Computed values

crystal & system & method & principal ¹⁴N hyperfine value (smallest in size) [MHz] & principal ¹⁴N hyperfine value (middle in size) [MHz] & principal ¹⁴N hyperfine value (largest in size) [MHz] & core-polarization part of the isotropic ¹⁴N hyperfine coupling [MHz] \\
\hline
low quartz (SiO2) & Mg_Si–N_O, charge +2, spin 1/2, about C1 symmetry, nucleus: N with 2 O at 1.31 to 1.47 Å, part of the defect and with the most spin & HSE06 & -4.82 & -7.98 & 135 & -46.0 \\